DFT results

* MgPd4Sn2 (0001) surface (space group R-3m, No. 166), 7.2 Å slab: HSE06 hybrid DFT density of states within about 0.2 eV of the Fermi energy 0.377 states/eV per atom
* Ti2Pd, thin film exposing the (101) face, approximately 12 Å thick, with Mg on the outermost Ti sites: DFT (PBEsol) density of states within about 0.2 eV of the Fermi energy 0.876 states/eV per atom
* RhCo2Pt (100) surface (space group I-4m2, No. 119), 7.4 Å slab: r2SCAN meta-GGA density of states within about 0.2 eV of the Fermi energy 0.923 states/eV per atom, spin polarization near EF -50.44 %, largest local spin magnetic moment μ_spin 2.205 Bohr magnetons
* NbW2Mo, thin film exposing the (010) face, thickness ≈ 9 Å, indices referred to the ordered cell, Ta substituted for the outermost Mo: r2SCAN meta-GGA density of states within about 0.2 eV of the Fermi energy 0.635 states/eV per atom